DFT results

SiO2(101) (α-cristobalite, single SiOH: 4.9 nm⁻²), C atom (in a molecule with no bond to the surface; bonded to 2 O and C) of intact adsorbed CF3COOH, areal coverage of 0.61 per square nanometer / r²SCAN+rVV10 / minimum bond distance r_min(C–O) 1.22 Å / longest C–O bond length 1.30 Å / d_C-C 1.55 Å / height above the topmost non-hydrogen atom of the adsorbate-free surface 1.4 Å
a-HfO2 (6.7 OH/nm²), C atom (bonded to 2 O and C) of intact adsorbed EtCOOH, areal coverage of 0.84 per square nanometer / r²SCAN+rVV10 (remark: one small patch, and a learned potential made the glass) / minimum bond distance r_min(C–O) 1.23 Å / longest C–O bond length 1.31 Å / d_C-C 1.50 Å / height above the topmost non-hydrogen atom of the adsorbate-free surface -1.0 Å